r²SCAN run on Sr2InSn4 (P21/m), 119Sn Mössbauer spectrum finished: average isomer shift relative to CaSnO₃ or SnO₂ = 2.31 mm/s